Calculated properties

According to r²SCAN+rVV10, the reaction [C6H6N]* + GaCl3 → Cl* + [C6H6N]GaCl2 at a full inhibitor layer of aniline (bound by aniline → C6H6N* + ½ H2; 4.5 per nm²) on bare TiN(100) (1.78 nm² cell) (remark: not checked against measurements; an unconfirmed saddle) has an apparent activation energy relative to the separated reactants of 0.56 eV.